According to GGA-PBEsol, SrIrRh2Ga4 [R-3m] has a bulk modulus of 99 GPa.
According to PET-OMat-S (machine-learned potential), GaIn₃Ni₂Fe₈ [No. 6] has a bulk modulus of 123 GPa.
At the PET-MAD-S 1.6 (machine-learned potential) level, AgInSn [F-43m] shows a bulk modulus of 60 GPa.
At the PET-OMat-S (machine-learned potential) level, Cr₃Hf₄C₂N₅ [No. 160] shows a bulk modulus of 212 GPa.
At the GGA-PBEsol level, Mo₂Nb₃HfN₆ [No. 156] shows a bulk modulus of 336 GPa.
According to EAM (force field), Cu₂NiCo [No. 160] has a bulk modulus of 141 GPa.
According to GGA-PBEsol, Nb4GaGe [P4/mcc] has a bulk modulus of 188 GPa.
At the SevenNet-0+D3(BJ) (machine-learned potential) level, Ta₂SbO₇F [No. 65] shows a bulk modulus of 216 GPa.
According to PET-OMAD-S (machine-learned potential), Ta4Mo2ZnGa3 [Amm2] has a bulk modulus of 197 GPa.
At the GGA-PBEsol level, AgCoY₂ [No. 123] shows a bulk modulus of 81 GPa.
At the GGA-PBEsol level, ZnCd₄S₃Se₂ [No. 8] shows a bulk modulus of 60 GPa.
According to PET-OMat-S (machine-learned potential), Na4GaI5 [C2/m] has a bulk modulus of 16 GPa.
According to LDA+U, Mn₂CsFrBr₆ [No. 187] (remark: not the ground state) has a bulk modulus of 21 GPa.
According to GGA-PBEsol, Al₃Cu₆Eu₂Ba [No. 12] has a bulk modulus of 59 GPa.
According to PET-OMAD-S (machine-learned potential), PdIrLa₂ [No. 123] has a bulk modulus of 86 GPa.
According to MACE-MPA-0 (machine-learned potential), Ga₆Hf₁₀N [No. 162] has a bulk modulus of 122 GPa.